With HSE06, we obtain for a Fe(i) center in low quartz (silicon dioxide) (net spin 4 μB at charge 0 and 3 μB at charge -1) a mass-weighted atomic displacement between the relaxed 0 and -1 charge states of 10.50 amu^½ Å and a maximum displacement of any atom between the q = 0 and q = -1 geometries of 1.37 Å. With HISS, we obtain for Ag on Si's site in 4H-SiC (P63mc) (on the hexagonal site of Si, net spin 3 μB at charge 0 and 2 μB at charge -1) (remark: the spin is unsure) a mass-weighted atomic displacement between the relaxed 0 and -1 charge states of 0.81 amu^½ Å and a maximum displacement of any atom between the q = 0 and q = -1 geometries of 0.05 Å. With HISS, we obtain for C on O's site in monoclinic HfO2 (P21/c) (on the O site with 3 Hf neighbours at a mean 2.08 Å, net spin 1 μB at charge +5 and 0 μB at charge +4) (remark: it has rearranged away from the named sites; one charge is never the lowest (negative U)) a mass-weighted atomic displacement between the relaxed +5 and +4 charge states of 12.16 amu^½ Å and a maximum displacement of any atom between the q = +5 and q = +4 geometries of 2.40 Å. With DD-r2SCAN, we obtain for a Be(i) center in diamond cubic silicon (net spin 1 μB at charge +1 and 0 μB at charge 0, in a metastable form at charge 0) a mass-weighted atomic displacement between the relaxed +1 and 0 charge states of 0.77 amu^½ Å and a maximum displacement of any atom between the q = +1 and q = 0 geometries of 0.04 Å. Calculations on a Pd(Si) center in beta-silicon nitride (P6_3/m, No. 176) (net spin 3 μB at charge -1 and 2 μB at charge -2) with r2SCAN (remark: the spin is unsure) yield a mass-weighted atomic displacement between the relaxed -1 and -2 charge states of 2.36 amu^½ Å and a maximum displacement of any atom between the q = -1 and q = -2 geometries of 0.19 Å. Calculations on a V(Zn) center in monoclinic InGaZnO4 (IGZO) (P2/m, No. 10) (with its cations ordered, net spin 1 μB at charge +1 and 0 μB at charge 0) with HSE06 (remark: one charge is never the lowest (negative U)) yield a mass-weighted atomic displacement between the relaxed +1 and 0 charge states of 3.22 amu^½ Å and a maximum displacement of any atom between the q = +1 and q = 0 geometries of 0.27 Å. Calculations on a Sb(N) center in wurtzite gallium(III) nitride (P6_3mc, No. 186) (net spin 2 μB at charge +2 and 1 μB at charge +1) with HSE06 (remark: the spin is unsure) yield a mass-weighted atomic displacement between the relaxed +2 and +1 charge states of 1.82 amu^½ Å and a maximum displacement of any atom between the q = +2 and q = +1 geometries of 0.10 Å.